Computed values

We ran r2SCAN+rVV10 on orthorhombic CsHTe [No. 38] and found that its effective mass of holes in the a direction is 0.65 m_e, its hole eff. mass (c direction) is 5.6 m_e and its m<sub>h</sub>* (∥ b) is 5.9 m_e.

We ran r2SCAN on orthorhombic AlBiAg<sub>2</sub>S<sub>4</sub> [No. 31] and found that its m<sub>h</sub>* (∥ b) is 0.71 m_e, its effective mass of holes in the a direction is 0.82 m_e and its hole eff. mass (c direction) is 1.8 m_e.

We ran r2SCAN+U+rVV10 on monoclinic ThFeCl<sub>6</sub> [No. 15] and found that its effective mass of holes in the a direction is 22 m_e.

We ran r2SCAN on trigonal Pu<sub>2</sub>MgK<sub>3</sub>O<sub>9</sub> [No. 164] and found that its hole effective mass in the ab plane is 4.9 m_e and its hole eff. mass (c direction) is 9.1 m_e.

We ran r2SCAN on Na4RuH6 [R-3c] and found that its hole effective mass in the ab plane is 16 m_e and its hole eff. mass (c direction) is 12 m_e.

We ran r2SCAN on monoclinic NbGaSr<sub>4</sub>O<sub>8</sub> [No. 14] and found that its m<sub>h</sub>* (∥ b) is 4.4 m_e, its hole eff. mass (31° from [10−1]) is 8.8 m_e and its hole eff. mass (20° from [101]) is 31 m_e.

We ran r2SCAN on monoclinic RePr<sub>3</sub>O<sub>8</sub> [No. 14] and found that its hole eff. mass (c direction) is 6.1 m_e, its hole effective mass perpendicular to the bc plane is 9.6 m_e and its m<sub>h</sub>* (∥ b) is 9.8 m_e.

We ran r2SCAN+rVV10 on C17H14ClNO [P21] and found that its effective mass of holes in the a direction is 1.5 m_e.

We ran r2SCAN on triclinic NpNaTe<sub>2</sub>O<sub>8</sub> [No. 2] and found that its hole eff. mass (21° from [101]) is 1.1 m_e, its hole mass 23° off the bc-plane normal is 3.3 m_e and its effective hole mass along a direction 13 degrees from the crystallographic b axis is 5.3 m_e.

When RbAsSe3 [P21] is calculated with r2SCAN+rVV10, the hole eff. mass (6° from [101]) is 0.97 m_e, the m<sub>h</sub>* (∥ b) is 1.2 m_e and the hole eff. mass (22° from [10−1]) is 5.0 m_e.

We ran r2SCAN+rVV10 on triclinic OsRb<sub>4</sub>N<sub>3</sub> [No. 2] and found that its hole eff. mass (11° from [110]) is 37 m_e and its hole eff. mass (14° from [1−10]) is 50 m_e.

When chalcopyrite copper gallium diselenide is calculated with r2SCAN, the hole effective mass in the ab plane is 0.74 m_e and the hole eff. mass (c direction) is 0.49 m_e. In experiments on CuGaSe2 (I-42d), the hole mass is 1.2 m_e.

When monoclinic V<sub>2</sub>IBr<sub>3</sub> [No. 12] is calculated with r2SCAN+U+rVV10, the m<sub>h</sub>* (∥ b) is 3.3 m_e, the m* of holes at 2° from the c-axis is 5.1 m_e and the hole mass 2° off the bc-plane normal is 41 m_e.

When monoclinic In<sub>2</sub>PbBr<sub>4</sub> [No. 12] is calculated with r2SCAN+rVV10, the hole eff. mass (4° from [101]) is 0.20 m_e, the hole eff. mass (15° from [10−1]) is 0.38 m_e and the m<sub>h</sub>* (∥ b) is 0.49 m_e.

We ran r2SCAN+U on monoclinic V<sub>2</sub>NbSr<sub>3</sub>O<sub>9</sub> [No. 3] and found that its hole mass 26° off the bc-plane normal is 2.1 m_e, its m<sub>h</sub>* (∥ b) is 2.6 m_e and its hole eff. mass (9° from [10−1]) is 6.6 m_e.

When tetragonal copper sulfate [No. 112] is calculated with r2SCAN, the hole effective mass in the ab plane is 4.7 m_e and the hole eff. mass (c direction) is 4.8 m_e.